With r2SCAN+SOC, we obtain for the Mo_Pt defect in PtCu3 (Pm-3m, #221) (1 in 8) a D(E) averaged from about 0.4 eV below to about 0.4 eV above EF of 0.513 states/eV per atom.
Calculations on Hf2N2Se (Immm) with hybrid DFT (HSE06) yield a calculated Eg^dir of 2.940 eV.
Calculations on FeCo2(110) surface (C2/m, #12) (10.2 Å film) with hybrid DFT (HSE06) (remark: doubtful) yield a degree of spin polarisation around EF of -16.14 %.
Calculations on the Be_Al defect (site 1 of 4) in GaAl4NAs4 (Cm, #8) (8.33% Be) with DFT (r2SCAN) yield a calculated largest energy gap near the Fermi level of 0.706 eV and a calculated gap between the highest occupied and lowest unoccupied levels of 0.000 eV.